{"formula": "Si–N bond cleavage in Si(NHSiH3)(OH)2-NHSiH3 (a silicon nitride cluster model) by OH⁻ with N(CH3)4⁺ in aqueous solution", "case": "3 further explicit waters, etchant at 1 mol/L, its parts already together, associative path", "xc": "r²SCAN-D4/SMD//B3LYP-D4", "remark": "this method missed its lab check; the change with temperature is unreliable; ωB97M-V's Si-N barriers are far below those from measured etch rates", "log10 of the Eyring rate constant per bond (s⁻¹) at 80 °C and 1 M preassociated etchant": 4.3}
{"formula": "rhombohedral BaTiO3", "sg": "R3m", "case": "Nb at the Ti position", "xc": "r²SCAN with HSE06 band edges + a polaron self-interaction correction", "remark": "such peaks were too low in GaN; this method missed its lab check on levels", "emission peak energy for radiative hole capture in charge state 0 [eV]": 3.03}
{"formula": "β-Si3N4(0001) (NH2: 6.0 nm⁻², NH: 6.0 nm⁻²)", "case": "band of the skeletal bend at C bonded to O and Ru (mixed with the skeletal bend at Ru bonded to six C and N; 2 modes per cell) at the reacting site after the step Ru(dmbd)(CO)3 → Ru(dmbd)(CO)2* + CO (dmbd = 2,3-dimethylbutadiene), 1.5 nm² cell", "xc": "GGA-PBEsol", "remark": "such values missed their lab check in r2SCAN+rVV10; the product may have lower forms; less sure, as it couples to atoms that were held", "harmonic freq. (intensity-weighted avg.) [cm⁻¹]": 454}
{"formula": "Y/V co-substituted HfO2 (monoclinic, P21/c) with cation fractions of 9.38% and 9.38%, respectively", "case": "stress-free, one quasi-random Hf26Y3V3O64 cell", "xc": "DFT-LDA", "remark": "not checked against measurements", "E − E_Pca2_1 [meV per formula unit]": -21.5}
{"formula": "theta-Al2O3", "case": "Mg at the Al position paired with F at the O position, charge -1, spin 1/2, on the O site with 3 Al at a mean 1.83 Å and the Al site with 6 O at a mean 1.93 Å, about C1 symmetry, nucleus: Al with 3 O at 1.77 to 1.80 Å and 1 F at 1.89 Å, with the most spin", "xc": "DD-PBE0 on HSE06 geometries", "remark": "this charge is never the stable one", "quadrupole coupling constant CQ(²⁷Al) [MHz]": 10.5, "Voronoi atomic spin population ρ [electrons]": 0.320}
{"formula": "gaseous CHF=CF", "case": "name: 1,2-difluorovinyl radical", "xc": "binary-encounter-Bethe (BEB) theory on G0W0 levels//ωB97X-D3(BJ)", "remark": "not checked against measurements", "incident electron energy at maximum ionization cross section [eV]": 100}
{"formula": "diamond-cubic Ge", "case": "substitutional Si paired with substitutional Ga, at the measured lattice, charge -1, atom: Ga with 1 Si at 2.38 Å and 3 Ge at 2.43 Å, part of the defect", "xc": "r²SCAN", "net Bader charge on Ga in the ground state [e]": 0.30}
{"formula": "In-Ga-Zn oxide (amorphous, 1:1:2 metal atomic ratio)", "case": "O atom (bonded to 1 Ga and 3 Zn; 3.42 Å from the defect) at an O vacancy (charge +2; the missing O was bonded to 4 Zn; nearest metals Zn at 2.2 Å, Zn at 2.5 Å, Zn at 2.6 Å, Ga at 3.3 Å and Ga at 3.6 Å)", "xc": "HSE06 on r²SCAN geometries", "remark": "such values missed their lab check; a learned potential made the glass", "electric quadrupole coupling constant C_Q of the O-17 nucleus [MHz]": 2.69}